Simulation summary

With HLE17, we obtain for a Ge atom occupying an As lattice site (Ge(As)) in BaMgAsF in P4/nmm, tetragonal (1 in 8) (remark: doubtful) a net magnetic moment of the simulation cell (spin only) of 0.333 Bohr magnetons and a maximum local spin moment of 0.097 Bohr magnetons.
With HSE06, we obtain for S substituting for Te (site 1 of 4) in MgCd4SeTe4 in Cm (1 in 12) a computed maximum gap around the Fermi energy of 1.733 eV and a computed energy separation between the highest filled and lowest empty states of 1.733 eV.